Computed values

Al substituting for Si in Sc4SiAsS2 (space group P2/m) (1 in 4) was studied in r2SCAN+SOC, where its near-Fermi-level density of states (DOS, window half-width ≈ 0.4 eV) equals 0.299 states/eV per atom. Within mBEEF, monoclinic Pd6AuSb2 (palladium gold antimonide) (space group C2/m, monoclinic) is found to have a calculated bandgap energy of 0.00 eV. trigonal In3AlN3P (11-20) (space group P3m1, trigonal) (5.3 Å film) was studied in DFT-r2SCAN, where its ionization potential (IP) equals 5.24 eV. Within DFT-r2SCAN, Te substituting for S (site 2 of 4) in MgZn3S2Se2 (space group P3m1) (1 in 12) is found to have a substitution energy E_sub of 0.93 eV. Within HISS, the (100) surface of Nb2MnSi2 (space group P4/mbm) (12.6 Å film) (remark: not the ground state) is found to have a calculated bandgap energy of 0.00 eV. Cu replacing Ni in tetragonal PtPdNi2Si2 (platinum palladium nickel silicide) (space group P4mm, tetragonal) (1 in 8) was studied in DFT-PBEsol, where its substitution energy E_sub equals 1.15 eV. Within DFT (LDA), monoclinic Ge2PtSe2Te2 (space group C2/m, monoclinic) (remark: doubtful: it relaxed to a cell whose proportions differ from the given one's by over 8%) is found to have a volume per atom of 23.7 Å3/atom. lacunar spinel V4GeSe8 was studied in PET-OMat-S (machine-learned potential), where its longitudinal sound velocity v_l (polycrystalline) equals 3.792 km/s, its transverse wave speed c_T in a polycrystalline solid equals 1.923 km/s and its Debye temperature from elastic constants equals 233.6 K. Within DFT-PBEsol, Ge replacing Si in tetragonal SrMg2Ir4Si4 (strontium magnesium iridium silicide) (space group I-42m, tetragonal) (1 in 12) is found to have a length of lattice vector a of 6.979 angstrom, a c lattice constant of 8.054 angstrom, an average of the 4 shortest interatomic distances from the doping site of 2.459 angstrom and a relative change in volume per atom of 0.493 %. A neutral Au vacancy in Ti3AuN2 (space group P63/mmc) (48-atom cell, from the pure elements) was studied in DFT-PBEsol, where its energy of formation equals 2.08 eV. Within PET-OMat-S (machine-learned potential), As replacing Al in double perovskite Sr2AlTaO6 (1 in 4) is found to have a substitution energy E_sub of 6.58 eV. rhombohedral intermetallic Mg2LaAu4Zn (11-20) (space group R-3m, rhombohedral) (4.5 Å film) was studied in r2SCAN+D3(BJ)-ATM, where its near-Fermi-level density of states (DOS, window half-width ≈ 0.2 eV) equals 0.528 states/eV per atom.